Q: What does DFT (r2SCAN) give for hydrogen interstitial (H_i) in amorphous InGaZnO4 (averaged over O sites coordinated by 3 In) (remark: a learned potential made the glass; not checked against measurements)?
A: The energy relative to the average O site, charge +1 is -0.29 eV.